{"formula": "Al7InN8", "sg": "Cm", "case": "B interstitial, an ordered alloy", "xc": "r2SCAN", "Q_Bader(B), q = +3 [e]": 2.22, "Q_Bader(B), q = +2 [e]": 1.56, "Q_Bader(B), q = +1 [e]": 0.77, "Q_Bader(B), q = 0 [e]": 0.04}
{"formula": "WO3", "sg": "P21/c", "case": "substitutional B on the W site", "xc": "r2SCAN", "remark": "this charge state isn't settled", "Q_Bader(B), q = +3 [e]": 2.45, "Q_Bader(B), q = +2 [e]": 2.45, "Q_Bader(B), q = -3 [e]": 2.43}